Within r²SCAN, Ti substituting for Si at the (101) twin boundary in C54 TiSi2 (one antisite atom per 0.80 nm², with a the shortest axis and c the longest) (remark: not checked against measurements) is found to have a ΔE_seg for the lowest-energy segregation site, bulk TiSi2 substitutional reference (negative = attractive) of -0.68 eV.
Within RPBE, Ti substituting for Si at the metastable form of the coincidence interface of C54 TiSi2(001) with N-terminated TiN(111) (antisite coverage of one per 1.38 nm², surface unit cells matched 7:19, relative rotation 4.2°, -3.1% and -3.6% strain on TiN, a < b < c setting) (remark: not checked against measurements; an idealized interface, with no sites tried inside the TiN; the clean interface may be only metastable) is found to have a ΔE_seg for the lowest-energy segregation site, bulk TiSi2 substitutional reference (negative = attractive) of -3.29 eV.
Within r²SCAN, substitutional Mn on the Ti site at the coherent C54 TiSi2(001)/O-terminated α-quartz SiO2(0001) interface (one solute per 0.59 nm² of interface, 1:1 surface-cell match, rotation angle 0.1°, SiO2 under -2.9% and -3.4% in-plane strain, a shortest, c longest) (remark: not checked against measurements; an idealized interface, with no sites tried inside the SiO2) is found to have a ΔE_seg for the lowest-energy segregation site, bulk TiSi2 substitutional reference (negative = attractive) of -0.46 eV.